First-principles data

Crystal & Space group & System & Method & Remark & Magnetic moment per atom [μB/atom] & observed \\
\hline
Eu3Ir4In4 & I-43m & - & PBE+U & - & 1.95 & - \\
VSn$_2$S$_2$Se$_4$ & Cm & (001) biaxial strain, ε = +0.75% & LDA & - & 0.09 & - \\
CoNiCu$_2$ & P3m1 & (0001) biaxial strain, ε = -0.8% & PBE & - & 0.46 & - \\
Fe$_2$Co$_3$Ni$_3$ & P4mm & (110) biaxial strain, ε = +1.5% & PBEsol & - & 1.48 & - \\
IrCo$_3$ & P-6m2 & (0001) biaxial strain, ε = -2% & PBE & - & 1.24 & - \\
Fe2CoNi & Pmmm & -0.5% uniaxial strain along [010] & LAK & - & 2.01 & - \\
LiNiMo2O8 & C2/c & - & PBE+U & - & 0.25 & - \\
GdV6Ge4Si2 & P6/mmm & - & PBE+U & - & 0.54 & - \\
Fe3CoPdNi & Cm & -1.2% uniaxial strain along [001] & PBEsol & - & 1.73 & - \\
MnFePd6 & Fm-3m & on the lattice of MnFeNi6 & PBE & - & 0.44 & - \\
CoZnO2 & Cm & -1.5% biaxial strain in the (001) plane & PBE+U & - & 0.00 & - \\
Rb$_2$Fe$_3$ZrF$_{12}$ & C2/m & - & PBE+U & - & 0.22 & - \\
SrCo$_4$Zn$_2$ & I4/mcm & - & PBE & - & 0.76 & - \\
Li$_2$NiZrO$_4$ & C2/m & -2.4% [010] uniaxial strain & PBE+U & - & 0.25 & - \\
LaFeAl2O6 & I-42m & - & LDA & not the ground state & 0.50 & - \\
MnFe$_4$Co$_3$ & Pm & -1.5% [001] uniaxial strain & PBE & - & 2.16 & - \\
Cs2InTiH6 & Fm-3m & - & PBEsol & - & 0.10 & - \\
Li$_4$TaRh$_3$O$_8$ & R-3m & - & PBEsol & - & 0.12 & - \\
La2NiO4 & I4/mmm & - & LDA & - & 0.06 & - \\
Mn$_2$As & P4/nmm & +1.2% [110] uniaxial strain & PBEsol & - & 1.63 & - \\
Nb$_2$V$_2$Ni$_2$C & I-4m2 & - & PBE & - & 0.00 & - \\
modderite (CoAs) & - & (001) biaxial strain, ε = -1.5% & PBE & - & 0.14 & - \\
Mg$_4$MoN$_4$ & P-43m & - & PBEsol & doubtful & 0.17 & - \\
Ni$_3$Pt & Pm-3m & using the Ni$_3$Fe cell parameters & PBEsol & doubtful & 0.43 & unstrained Ni3Pt (Cu3Au type (L1_2), ordered, Pm-3m): saturation moment per atom = 0.38 μB (annealed, ordered; extrapolated to 0 K) \\